{"formula": "Bi3Ca5O12", "sg": "P-62m", "case": "(10-10) face, top layer O, then O and CaBi", "xc": "DFT-r2SCAN", "isotropic part of the surface stress tensor (positive for tension) [N/m]": 0.7}
{"formula": "GaAuTe2", "sg": "Ibam", "case": "(010) face, top layer Te, then AuGa", "xc": "r2SCAN+rVV10", "isotropic part of the surface stress tensor (positive for tension) [N/m]": 0.3}
{"formula": "TiNb5C5", "sg": "C2/m", "case": "(010) surface, ending in TiNb5C5 over TiNb5C5", "xc": "DFT-r2SCAN", "isotropic part of the surface stress tensor (positive for tension) [N/m]": 2.5}
{"formula": "CaBaAs2", "sg": "P-6m2", "case": "(0001) face, top layer a half layer of Ba, then As", "xc": "r2SCAN+rVV10", "remark": "The ionisation energy lies outside the usual range, so it may be wrong", "isotropic part of the surface stress tensor (positive for tension) [N/m]": -0.1}